Formula  Case  Theory  Remark  Result
InGaZnO4 (amorphous, surface OH: 6.9 nm⁻²)  band of the O-H stretch of hydrogen-bonded OH bonded to Ga and In (the lower in wavenumber of 2 such; one mode per cell) at the reacting site after the step O-H* + MoO2Cl2 → O-MoO2Cl* + HCl, cell area 1.2 nm²  rev-vdW-DF2  not checked against measurements; one small patch, and a learned potential made the glass; the product may have lower forms  infrared intensity I⊥ (per cell, field perpendicular to the surface plane) 13 km/mol
second transition state in the aqueous cleavage of the Si-N bond of SiCl(OH)2-NHSiH3 (a cluster model of nitride with leftover Cl) by H3PO4 with H3O⁺  3 further explicit waters, etchant at 1 mol/L, its parts already together, associative path; at this point: Si-N breaks  B3LYP-D4/C-PCM  -  length of the Si–N bond to the leaving group 2.565 Å; magnitude of the imaginary frequency ν‡ 144 cm-1
gaseous TeH(SiH3)  name: hydrido(silyl)tellurium  G0W0@ωB97X-D3(BJ)//ωB97X-D3(BJ)  not checked against measurements  binding energy of occupied level 2, counted from the highest, with levels of like energy grouped 10.6 eV; binding energy of occupied level 3, counted from the highest, with levels of like energy grouped 12.3 eV; binding energy of occupied level 4, counted from the highest, with levels of like energy grouped 13.0 eV; binding energy of occupied level 5, counted from the highest, with levels of like energy grouped 13.3 eV; binding energy of occupied level 6, counted from the highest, with levels of like energy grouped 17.7 eV; binding energy of occupied level 7, counted from the highest, with levels of like energy grouped 20.2 eV
2H-AlN  Ca at the Al position neighboring the Al vacancy, spin magnetic moments of 1 and 0 μB in charge states +1 and 0, respectively  HSE06  the same atoms are lower as another defect  generalized coordinate change ΔQ, charge states +1/0 1.45 amu^½ Å; largest single-atom relaxation between charge states +1 and 0 0.12 Å